{"compound": "Ba4RhO2", "space_group": "Cmcm", "method": "r2SCAN+rVV10", "d_NN(Ba–O) [Å]": 2.53, "d_NN(Ba–Rh) [Å]": 3.00}
{"compound": "Y2Au2Al", "space_group": "P4/mbm", "method": "r2SCAN", "smallest gold–gold separation d_min [Å]": 2.86, "d_NN(Y–Au) [Å]": 2.87, "d_NN(Au–Al) [Å]": 2.97}